Calculations on D513 Ni2Al3(11-20) with a flat, clean surface ((1×1) surface cell) with r2SCAN + Boltzmann transport (remark: this method missed its lab check on pure metals) yield a surface diffuseness 1 − p (0 = fully specular) of 0.084, a thickness-normalized surface resistivity contribution, Δρ·t per surface, thick film, current-direction average of 2.55 μΩ cm nm, a surface-scattering contribution to the resistivity–thickness product per surface, thick-film limit, current along [0001] of 2.51 μΩ cm nm, a surface-scattering contribution to the resistivity–thickness product per surface, thick-film limit, current along [1-100] of 2.60 μΩ cm nm, a surface diffuseness 1 − p of the unrelaxed structure (0 = fully specular) of 0.096 and a slope of film resistivity versus inverse thickness per surface, thick-film limit, if surface scattering were fully diffuse of 30.41 μΩ cm nm.
Calculations on an O atom (bonded to 2 Ga and 1 Zn; 3.74 Å from the defect) at an O vacancy holding two H (charge 0; as two H on metals; the missing O was bonded to 1 In, 1 Ga and 1 Zn; nearest metals Zn at 2.1 Å, In at 2.1 Å, Zn at 2.7 Å, Ga at 3.0 Å and Ga at 3.1 Å) in a-InGaZnO4 obtained at a quenching rate of 3 K ps⁻¹ with r2SCAN (remark: such values missed their lab check; a learned potential made the glass) yield a C_Q (e²qQ/h) of ¹⁷O of 4.52 MHz and an EFG asymmetry parameter η of 0.42.
With HSE06 on r2SCAN+rVV10 geometries, we obtain for an unsupported (100) thin film of brookite-phase TiO2 with 6 cation layers (indices referred to a 9.2 × 5.4 × 5.1 Å cell, in-plane lattice parameters optimized, as-cut areas used, clean surfaces) (remark: this method missed its lab check; the k-mesh can miss a band edge) an ionization energy (IE) from the bulk VBM to the mean vacuum level of the two faces of 8.87 eV.
Calculations on tetragonal Hf3 Te2 (space group I4/mmm, #139) (r2SCAN-relaxed structure) with r2SCAN+SOC + Boltzmann transport with a constant mean free path (remark: the same calculation in r2SCAN missed its lab check; without dispersion, so weakly bound layers or chains may lie too far apart; so anisotropic that a polycrystal's value can lie far from the mean) yield an ordinary Hall effect (OHE) coefficient in a weak a-axis magnetic field at 295 K (negative for electrons) of 4.34 ×10⁻¹⁰ m³/C, an ordinary part of the weak-field Hall coefficient at 295 K for H//c (RH < 0 if electron-like) of -4.39 ×10⁻¹⁰ m³/C and a low-field ordinary Hall constant at 295 K, averaged over field directions (positive if hole-like) of 1.43 ×10⁻¹⁰ m³/C.
Calculations on the gas-phase dissociative ionization e⁻ + TeMeBr → TeMe + Br⁺ + 2 e⁻ with ωB97M-V//ωB97X-D3(BJ) (remark: not checked against measurements) yield an Eth (thermochemical, 0 K) of 13.76 eV.
With HSE06-D3(BJ)//r2SCAN+rVV10, we obtain for the reaction Ge-H* + HfCl4 → Ge-Cl* + HfHCl3 (ligand's swap with surface hydrogen) on H-passivated Ge(100)-(2×1), each dimer atom bonded to one H (in-plane supercell area 1.28 nm²) (remark: not checked against measurements) an activation energy from the adsorbed state of 1.23 eV, an energy of the transition state above the separated reactants of 0.44 eV, an activation energy of the reverse reaction starting from the adsorbed products of 0.16 eV and an overall activation energy, largest rise from any state to a later one, with desorption included of 2.03 eV.
Calculations on tricarbonyl(trimethylenemethane)ruthenium adsorbed on a full inhibitor layer of acetic acid (bound by AcOH → C2H3O* + O* + ½ H2; 3.9 per nm²) on clean Mo(110) surface (1.54 nm² surface unit cell, gas-phase pressure of 10 Pa) with transition-state theory on rev-vdW-DF2//r2SCAN+rVV10 (remark: not checked against measurements; the inhibitors move aside, over an unknown barrier; with estimated vibrations) yield a lg θeq for molecular adsorption at 250 °C, with no reactions considered of -10.7.
With r2SCAN ΔSCF on r2SCAN+rVV10 geometries, we obtain for a Si atom (bonded to 2 C and 2 Cl) of intact adsorbed SiMe2Cl2 on adsorbate-free Si(100) with buckled Si-Si dimers in a p(2×2) arrangement (coverage = 0.85/nm2) (remark: its lab check passed, but had no case like this; at best metastable, as a reacted form is lower; less sure, as electrons probably drifted into a level that the hole pulls down) a Si 2p3/2 binding energy (referenced to the vacuum level of the adsorbate-free surface, calibrated to one measured line) of 107.72 eV, a binding energy offset of the silicon 2p3/2 photoemission peak from the substrate's own peak of 3.47 eV and a final-state contribution to the Si 2p3/2 core-level shift relative to the substrate peak of 1.51 eV.
Calculations on vacancy-assisted diffusion of substitutional Zr on Ga sites in β-gallia (space group C2/m, #12) (path: the lowest for long-range travel along one line, charge -2) with r2SCAN (remark: depends on the cell's size; a rival form or path lies close; not checked against measurements) yield an activation volume for migration (positive when the barrier increases with pressure) of 1.1 Å^3, a ∂Em/∂ε_biax in the (001) plane, tensile strain positive of 137 meV/% and a change in migration barrier per unit tensile strain, uniaxial stress along [100] of 97 meV/%.
Calculations on a Ti atom (bonded to 1 O at 1.89 Å and 6 N at 2.05 to 2.34 Å; bonded to the added O; 2.1 Å into the electrode from the electrode's outer plane against the amorphous HfO2) at interstitial O (3.2 Å into the electrode from the electrode's outer plane against the amorphous HfO2) in a stack of a-HfO2/a-SiO2 capacitor with TiN(001) top and bottom electrodes and an extra 1.7 O atoms per nm² with LAK ΔSCF on r2SCAN geometries (remark: atoms' shifts narrowly missed their lab check; one small model of the interface) yield a Ti 2p chemical shift relative to the same atom in the absence of the defect of 0.27 eV.
Calculations on hexagonal Hf1 Os1 Si1 (space group P-62m, #189) with LAK (remark: not checked against measurements; the lattice has imaginary phonons at 295 K in one or more functionals) yield a ballistic conductance per unit area across the (0001) plane of 0.812 ×10¹⁵ S/m², a ballistic conductance per unit area across the (10-10) plane of 0.262 ×10¹⁵ S/m², a ballistic conductance per unit area across the (11-20) plane of 0.260 ×10¹⁵ S/m², a ballistic conductance per unit area across the (10-11) plane of 0.708 ×10¹⁵ S/m² and a direction-averaged specific Sharvin conductance of 0.509 ×10¹⁵ S/m².
Calculations on the gas-phase dissociative electron attachment e⁻ + c-C4H6F2 → C4H6F⁻ (SMILES F[C]1CCC1) + F (parent molecule: 1,1-difluorocyclobutane) with ωB97M-V//ωB97X-D3(BJ) (remark: not checked against measurements) yield an Eth (thermochemical, 0 K) of 4.91 eV.
With r2SCAN+rVV10//rev-vdW-DF2, we obtain for SiCl3CH3 surface species on a TaSi2(10-12) slab with silicon termination (remark: the same calculation in rev-vdW-DF2 missed its lab check on binding energies) a ΔG_ads (harmonic approximation, 200 °C, 10 Pa) of 0.78 eV, a ΔG_ads (harmonic approximation, 300 °C, 10 Pa) of 1.01 eV and a ΔG_ads (harmonic approximation, 400 °C, 10 Pa) of 1.25 eV.
With detailed balance with unit sticking on optB88-vdW//rev-vdW-DF2, we obtain for SiCl3CH3 bound to the Si-terminated (210) face of HfSi (unit cell with b < c < a) (remark: the same calculation in rev-vdW-DF2 missed its lab check on binding energies) a log10 of the desorption rate constant in s⁻¹ at 200 °C of 8.4, a log10 of the desorption rate constant in s⁻¹ at 300 °C of 9.7 and a log10 of the desorption rate constant in s⁻¹ at 400 °C of 10.6.
Calculations on HCl adsorbed on the silicon-terminated (112) face of tetragonal MoSi2 already covered with 9.7 fluorine atoms per square nanometer (slab cell with a surface area of 1.24 nm²) with RPBE//rev-vdW-DF2 (remark: the same calculation in rev-vdW-DF2 missed its lab check on clean surfaces; the surface itself rearranges; may include a further rebuilding of the surface) yield an Ead (negative = bound) of 0.08 eV and a ΔE_ads relative to the clean surface (positive = weaker adsorption) of 0.07 eV.
With r2SCAN, we obtain for Zn at the Si position (Zn_Si) in α-quartz silicon dioxide (space group P3221, #154) (spin state with total moment 1 μB for defect charge -1 and 0 μB for defect charge -2) (remark: such barriers missed their lab check, and real ones can be far lower) a Marcus activation energy for hole capture by the defect in charge state -2 of 1.25 eV.